Benchmark for Cr2Al (I4/mmm)

Formation energy: measured: -32.7 kJ/mol, or -0.113 eV/atom (formation enthalpy, C11) | calculated: DFT (r2SCAN) -0.151 eV/atom
Density: measured: 5.633 g/cm³ (X-ray) | calculated: DFT (r2SCAN) 5.42 g/cm³